Simulation summary

Al₂SnO(BO₃)₂ (space group R32) by r2SCAN meta-GGA → basal-plane hole effective mass 8.4 mₑ, hole effective mass along the c axis 5.0 mₑ
barium metaniobate (BaNb₂O₆) (space group C222₁) by r2SCAN meta-GGA → hole effective mass along [100] 4.6 mₑ, hole effective mass along the c axis 4.8 mₑ, b-axis hole mass mh,b 17 mₑ
barium silver plutonium chloride (BaAg₂PuCl₈) (space group P-1) by r2SCAN+rVV10 → hole effective mass mh* at 19° from the b* axis 2.1 mₑ, hole eff. mass (18° from c) 3.7 mₑ, hole effective mass at 13° from the a axis 18 mₑ
Sr4FeRh2O9 (space group P321) by r2SCAN+U → hole effective mass along the c axis 3.6 mₑ
Na3TlO2 (space group Pnma) by r2SCAN meta-GGA → hole effective mass along the c axis 1.4 mₑ, b-axis hole mass mh,b 3.3 mₑ, hole effective mass along [100] 36 mₑ
SrNpIrO6 (space group P-31c) by r2SCAN meta-GGA → basal-plane hole effective mass 4.6 mₑ, hole effective mass along the c axis 4.4 mₑ
Ba2WO3F4 (space group Cc) by r2SCAN meta-GGA → hole effective mass along the c axis 6.4 mₑ, mh* (⊥ bc plane) 32 mₑ
KGd2CuSe4 (space group Cmcm) by r2SCAN+rVV10 → hole effective mass along [100] 0.37 mₑ, hole effective mass along the c axis 1.4 mₑ, b-axis hole mass mh,b 3.8 mₑ